Calculated properties

Q: What does HSE06 on r2SCAN+rVV10 geometries give for Al0.75Sc0.25N:Mg,Si (2.08 and 2.08 cat%, respectively), layered hexagonal structure with the layers fixed flat (fully relaxed Al34Sc12SiMgN48 supercell, one special quasi-random structure) (remark: this method missed its lab check)?
A: The computed band gap (counting any defect levels) is 3.16 eV.

Q: What does DFT-LDA give for tetragonal P42/nmc ZrO2 with Y substituting 3.12% of the cation sites and H substituting 1.56% of the anion sites (fully relaxed Zr31YO63H supercell, one special quasi-random structure) (remark: not checked against measurements)?
A: The computed band gap (counting any defect levels) is 3.76 eV.

Q: What does HSE give for monoclinic P21/c Hf0.25Zr0.75O2 with 12.5% cation-site La doping and 3.12% of O sites vacant for charge compensation (fully relaxed Zr21Hf7La4O62 supercell, one special quasi-random structure) (remark: not checked against measurements)?
A: The computed band gap (counting any defect levels) is 5.20 eV.

Q: What does HSE06 on r2SCAN+rVV10 geometries give for wurtzite ZnO with Be on 8.33% of the cation sites ((0001) film at +2% biaxial strain, one quasi-random Zn44Be4O48 cell, uniform polarization reversal through the layered hexagonal structure)?
A: The computed band gap (at the transition state) is 3.03 eV.

Task: estimate the HSE result for Sc-doped polar orthorhombic Hf0.75Zr0.25O2 (Pca2₁) with Sc on 12.5% of cation sites and charge-compensating vacancies on 3.12% of O sites (fully relaxed Hf21Zr7Sc4O62 supercell, one special quasi-random structure) (remark: not checked against measurements).
Answer: computed band gap (counting any defect levels) 5.43 eV

Q: What does HSE06 on r2SCAN+rVV10 geometries give for vacancy-compensated Hf-doped Zn0.67Mg0.33O in the layered hexagonal phase, kept flat, with 4.17% Hf and 4.17% vacancies per cation site (fully relaxed Zn28Mg16Hf2O48 supercell, one special quasi-random structure) (remark: this method missed its lab check)?
A: The computed band gap (counting any defect levels) is 3.28 eV.

Task: estimate the HSE06 on r2SCAN+rVV10 geometries result for Y-doped polar orthorhombic HfO2 (Pca2₁) with Y on 12.5% of cation sites and charge-compensating vacancies on 3.12% of O sites ((001) film, in-plane biaxial strain 0%, a single quasi-random Hf28Y4O62 configuration, best (lowest) unconstrained path found for reversing P in 32 f.u.).
Answer: computed band gap (at the transition state) 5.62 eV

Q: What does HSE06 on r2SCAN+rVV10 geometries give for rock salt Al0.75Sc0.25N with C on 2.08% of the anion sites and O on 2.08% of the anion sites (fully relaxed Al36Sc12CN46O supercell, one special quasi-random structure) (remark: this method missed its lab check)?
A: The computed band gap (counting any defect levels) is 2.86 eV.

Q: What does HSE06 on r2SCAN+rVV10 geometries give for P42/nmc tetragonal Hf0.25Zr0.75O2, Sc on 6.25% of cation sites, compensating O vacancies on 1.56% of O sites (fully relaxed Zr23Hf7Sc2O63 supercell, one special quasi-random structure) (remark: not checked against measurements)?
A: The computed band gap (counting any defect levels) is 5.66 eV.

Task: estimate the r2SCAN+rVV10 result for scandium and phosphorus co-doped tetragonal-phase HfO2 (P42/nmc), at 6.25% and 6.25% of cation sites, respectively (fully relaxed Hf28Sc2P2O64 supercell, one special quasi-random structure) (remark: not checked against measurements; the tetragonal cell is distorted, and is tetragonal only on average).
Answer: computed band gap (counting any defect levels) 4.92 eV

Q: What does r2SCAN+rVV10 give for a bilayer of WSSe (Se-W-S from the bottom) on WSSe (S-W-Se from the bottom) in AbA BcB stacking (at +4% biaxial strain, sites lettered from the bottom, anions in capitals) (remark: not checked against measurements)?
A: The computed band gap is 0.76 eV.

Q: What does HSE06 on r2SCAN+rVV10 geometries give for Sr- and Nb-codoped o-Hf0.5Zr0.5O2 (Pca2₁), Sr at 6.25% and Nb at 12.5% of the cation sublattice (zero stress, one Hf13Zr13Nb4Sr2O64 SQS supercell, coherent switching path through the t-phase)?
A: The computed band gap (at the transition state) is 4.54 eV.

Q: What does HSE06 on r2SCAN+rVV10 geometries give for Ba- and Ta-codoped o-Hf0.5Zr0.5O2 (Pca2₁), Ba at 6.25% and Ta at 12.5% of the cation sublattice (fully relaxed Hf13Zr13Ta4Ba2O64 supercell, one special quasi-random structure) (remark: not checked against measurements)?
A: The computed band gap (counting any defect levels) is 4.60 eV.

Q: What does HSE06 on r2SCAN+rVV10 geometries give for polar orthorhombic (Pca21) Hf0.5Zr0.5O2 with Ca on 6.25% of the cation sites and compensating vacancies on 3.12% of the O sites ((001) film at -2% biaxial strain, one quasi-random Hf15Zr15Ca2O62 cell, lowest unconstrained path found for polarization reversal in 32 formula units)?
A: The computed band gap (at the transition state) is 5.13 eV.

Q: What does HSE06 on r2SCAN+rVV10 geometries give for wurtzite Al0.75Sc0.25N with As on 8.33% of the anion sites (stress-free, one quasi-random Al36Sc12N44As4 cell, uniform polarization reversal through the layered hexagonal structure)?
A: The computed band gap (at the transition state) is 1.91 eV.

Q: What does DD-PBE0 on r2SCAN+rVV10 geometries give for perovskite-phase SrZrO3 with Nb occupying 1 of the Zr sites and N occupying 1 of the O sites in 8 formula units (space group P1, fully optimized lattice, most stable atomic arrangement found) (remark: not checked against measurements)?
A: The computed band gap is 4.54 eV.

Task: estimate the HSE06 on r2SCAN+rVV10 geometries result for wz-GaN:Zn,Si with 16.7% Zn and 16.7% Si as percentages of all cation sites ((0001) film, in-plane biaxial strain 0%, a single quasi-random Ga32Zn8Si8N48 configuration, best (lowest) unconstrained path found for reversing P in 48 f.u.).
Answer: computed band gap (at the transition state) 2.70 eV

Q: What does DD-PBE0 on r2SCAN+rVV10 geometries give for perovskite BaZrO3 with 2 Al for Zr and 1 O vacancy in 8 formula units (lowest arrangement found, stress-free, space group Amm2) (remark: not checked against measurements; its symmetry isn't settled)?
A: The computed band gap is 4.89 eV.

Q: What does HSE06 on r2SCAN+rVV10 geometries give for (Be_Zn)_4 in wurtzite ZnO, 16-f.u. cell (single stress-free SQS cell, P1) (remark: not checked against measurements; the wurtzite cell's phonons weren't tested)?
A: The computed band gap is 3.40 eV.

Task: estimate the HSE06 on r2SCAN+rVV10 geometries result for AlN:Li,Si (2.08 and 4.17 cat%, respectively), layered hexagonal structure with the layers fixed flat (fully relaxed Al45Si2LiN48 supercell, one special quasi-random structure) (remark: this method missed its lab check).
Answer: computed band gap (counting any defect levels) 4.69 eV

Task: estimate the HSE06 on r2SCAN+rVV10 geometries result for tetragonal (P42/nmc) HfO2 with Li on 6.25% of the cation sites and compensating vacancies on 4.69% of the O sites (stress-free, one quasi-random Hf30Li2O61 cell) (remark: not checked against measurements; the tetragonal cell is distorted, and is tetragonal only on average).
Answer: computed band gap (counting any defect levels) 5.86 eV

Q: What does HSE06 on r2SCAN+rVV10 geometries give for monoclinic Hf0.5Zr0.5O2, space group P21/c, with Sc on 6.25% and W on 3.12% of cation sites (fully relaxed Zr15Hf14Sc2WO64 supercell, one special quasi-random structure) (remark: not checked against measurements)?
A: The computed band gap (counting any defect levels) is 3.85 eV.

Q: What does HSE06 on r2SCAN+rVV10 geometries give for polar o-phase HfO2 (Pca2_1) doped with La on 6.25% of cation sites, with 1.56% of the O sites vacant for charge compensation and a further 1.56% vacant uncompensated (fully relaxed Hf30La2O62 supercell, one special quasi-random structure) (remark: not checked against measurements)?
A: The computed band gap (counting any defect levels) is 1.19 eV.

Task: estimate the DFT-LDA result for rock-salt GaN co-doped with 4.17 at.% Sr and 4.17 at.% Hf (cation basis) (fully relaxed Ga44Sr2Hf2N48 supercell, one special quasi-random structure) (remark: the same calculation in HSE06 missed its lab check).
Answer: computed band gap (counting any defect levels) 0.53 eV